Calculated properties

amorphous InGaZnO4, In atom (neighbours O at 2.08, 2.10, 2.12, 2.18 and 2.29 Å; nearest metal Ga at 3.12 Å), non-defective cell, melt-quench realization 1 | HSE06 ΔSCF on r2SCAN geometries (remark: not checked against measurements; a learned potential made the glass) | core-level In 3d binding-energy shift (relative to its element's mean in the defect-free film) -0.25 eV